Calculated properties

With DFT-HSE06, we obtain for Ba₃Na₃AsSb₂ (P6̄2m, #189) a calculated band gap of 1.26 eV.